Simulation summary

## interstitial H in amorphous In-Ga-Zn oxide (In:Ga:Zn = 2:3:1), mean over sites, Fermi level at the conduction band minimum, against ½H2
HSE06 results
remark: a learned potential made the glass; not checked against measurements; some of its traps are shallow in r2SCAN, and may ionise in a larger cell
charged-state formation energy (q = -1): 0.61 eV

## interstitial hydrogen near the interface between HfO$_{2}$ and Si(001), 0.6 Å into the Si from interface 1, the upper (001) face of Si against HfO2, bonded to 1 O at charge +1, bonded to 1 Hf + 1 Si at charge -1, Fermi level at the VBM of Si, against H2 molecules
r2SCAN results
remark: one site in one model; not checked against measurements
ΔH$_{f}$ (q = 0): 1.16 eV
ΔH$_{f}$ (q = -1): 1.41 eV

## CHC(O)CCHCHC/Rh(211)
optB88-vdW//rev-vdW-DF2 results
remark: the same calculation in rev-vdW-DF2 missed its lab check
E$_{form}$ (ref. CH$_{4}$(g), H$_{2}$O(g), H$_{2}$(g)): 6.14 eV

## atomic N adsorbed on Al/Ni-terminated NiAl(110)
optB88-vdW//rev-vdW-DF2 results
remark: the same calculation in rev-vdW-DF2 missed its lab check
formation energy relative to NH$_{3}$(g) and H$_{2}$(g): 0.32 eV

## adsorbed SiH$_{2}$OC(CH$_{3}$)(CHC(CH$_{3}$)(O)) on Ru(0001)
RPBE//rev-vdW-DF2 results
remark: the same calculation in rev-vdW-DF2 missed its lab check
formation energy relative to CH$_{4}$(g), H$_{2}$O(g), SiH$_{4}$(g) and H$_{2}$(g): 4.77 eV

## SiClN(CH$_{3}$)$_{2}$ adsorption on Si-terminated MnP-type RhSi(011), axes ordered b < a < c
rev-vdW-DF2 results
remark: this method missed its lab check
formation energy relative to CH$_{4}$(g), NH$_{3}$(g), SiH$_{4}$(g), HCl(g) and H$_{2}$(g): -1.41 eV

## (O$_{2}$)_i in amorphous In–Ga–Zn–O (In:Ga:Zn = 1:2:1), at a site beside a void where it rests at charge 0 as a triplet O2 molecule, with O bonded to In at 2.59 Å, and O bonded to In at 2.45 Å, Fermi level at the conduction band minimum, against O2 gas
HSE06 (relaxed in HSE06) results
remark: a learned potential made the glass; not checked against measurements, and a related check on crystals missed; without dispersion; one site in one model
charged-state formation energy (q = 0): 0.71 eV
charged-state formation energy (q = -2): -1.22 eV

## PF$_{2}$/Pt(111)
rev-vdW-DF2 results
remark: this method missed its lab check
E$_{form}$ (ref. HF(g), PH$_{3}$(g), H$_{2}$(g)): -2.92 eV